First-principles data

## Co4 Pd1 Rh1 (space group F-43m)
r2SCAN results
real part of the dielectric function at 633 nm: -2.0
absorptive part ε$_{2}$ of the complex permittivity for 633 nm light: 25

## Ba3 Pd4 Sb4 (space group Pmmm)
r2SCAN+rVV10 results
mean imaginary dielectric constant ε₂ due to interband transitions at wavelengths of 800 to 2500 nm: 13

## Cl6 Cr1 Cs2 Pb1 (space group I4/m)
r2SCAN+U+rVV10 results
volume: 30.1 Å³ per atom

## Ba3 Mn1 O9 Pu2 (space group P-3m1)
HSE06 results
maximum magnitude of the atomic-sphere moment μ(Mn): 4.04 μ_B
maximum magnitude of the atomic-sphere moment μ(Pu): 3.01 μ_B

## Rb4AuH3 (space group Pmmm)
r2SCAN+rVV10 shifted to the HSE06 gap results
direct absorption onset at α = 1 μm⁻¹: 3.02 eV
theoretical onset–gap separation (E$_{onset}$ − E$_{gap}$): 0.26 eV
direct absorption onset at α = 10 μm⁻¹: 3.45 eV
coefficient of direct absorption for 589 nm light: 0.00 per μm
ideal PCE at 0.5 μm absorber thickness (direct transitions only): 5.2 %

## Ga2SeS2 (space group Imm2)
r2SCAN results
EFG V$_{zz}$ (Ga): -5.25 ×10²¹ V/m²
Ga quadrupolar asymmetry parameter η$_{Q}$: 0.19
magnitude of the Ga quadrupole coupling constant: 21.7 MHz
highest Ga NQR frequency: 10.9 MHz
EFG V$_{zz}$ (Se): -38.2 ×10²¹ V/m²
Se quadrupolar asymmetry parameter η$_{Q}$: 0.41

## Sr2Ag4ZnIn3 (space group P-4m2)
r2SCAN results
mean net atomic charge of Sr from Bader analysis: 1.42 e
mean net atomic charge of Ag from Bader analysis: -0.67 e
mean net atomic charge of Zn from Bader analysis: -0.02 e
mean net atomic charge of In from Bader analysis: -0.05 e

## B1 Ge2 Ir2 Sr2 (space group C2/m)
r2SCAN results
mean imaginary dielectric constant ε₂ due to interband transitions at wavelengths of 800 to 2500 nm: 15

## Au1 Pu2 Tc1 (space group P4/mmm)
r2SCAN results
volume-normalised absorption cross-section of a small spherical particle in water over 400–700 nm: 12 μm²/μm³
volume-normalised absorption cross-section of a small spherical particle in water over 700–1350 nm: 3.9 μm²/μm³

## C$_{16}$H$_{13}$Cl$_{2}$P (space group P-1)
r2SCAN+rVV10 results
mean Bader atomic volume of carbon: 11.0 Å3
mean Bader atomic volume of hydrogen: 6.7 Å3
mean Bader atomic volume of phosphorus: 16.8 Å3
mean Bader atomic volume of chlorine: 30.8 Å3

## RbCm$_{2}$F$_{8}$ (space group C2/m)
r2SCAN results
Cm-site μ$_{spin}$ magnitude (incl. SO coupling): 5.82 μ_B
net spin moment with SOC: 12.63 μB per formula unit

## Ag2 Cu2 F5 (space group Cm)
r2SCAN results
magnetic moment per atom: 0.11 μB per atom